Relaxed structures from a DFT study of cleavage through a sheet of Te on Ir sites in the (111) plane of Ir (Fm-3m); 3.91 Te per nm² or 1 per 4 primitive cells of the plane, neutral cell, cut between atomic planes 2.22 Å apart

They can include metastable forms, forms that only their symmetry keeps from distorting, and reference structures, such as a clean host or a free molecule. Many lattices were held, and may come from another functional. Learned potentials proposed many of the starting structures, and made any amorphous part.

A slab (27 Ir and 1 Te atoms), relaxed in r2SCAN with the first 4 atoms held:
28
Lattice="5.4355 0 0 2.7177 4.7073 0 0 0 25.8" pbc="T T F"
Ir 1.36 0.785 12.907
Ir 4.078 0.785 12.907
Ir 2.719 3.138 12.907
Ir 5.437 3.138 12.907
Ir 1.36 0.785 6.298
Ir 4.076 0.786 6.297
Ir 2.721 3.139 6.297
Ir 5.436 3.136 6.297
Ir 2.718 1.571 8.46
Ir 5.436 1.568 8.46
Ir 4.079 3.923 8.46
Ir 6.795 3.923 8.467
Ir 0.005 0.001 10.671
Ir 2.716 0.002 10.671
Ir 1.359 2.35 10.671
Ir 4.078 2.354 10.673
Ir 2.724 1.565 15.128
Ir 5.437 1.576 15.128
Ir 4.072 3.92 15.128
Ir 6.795 3.923 15.11
Ir 0.005 0.002 17.31
Ir 2.716 0.003 17.31
Ir 1.359 2.35 17.31
Ir 4.078 2.354 17.431
Ir 4.386 0.779 19.535
Ir 2.56 2.874 19.535
Ir 5.287 3.408 19.535
Te 1.36 0.785 20.627

A periodic cell of the crystal with a sheet of the guest (Ir27Te), relaxed in r2SCAN:
{"group": "R-3m", "cell": {"a": 5.435, "c": 47.09}, "sites": [["Ir", "6c", 0, 0, 0.1432], ["Ir", "6c", 0, 0, 0.2858], ["Ir", "6c", 0, 0, 0.4302], ["Ir", "9e", 0, 0.5, 0], ["Ir", "18h", 0.0004, 0.5002, 0.857], ["Ir", "18h", 0.0005, 0.5003, 0.429], ["Ir", "18h", 0.004, 0.502, 0.2842], ["Te", "3a", 0, 0, 0]]}
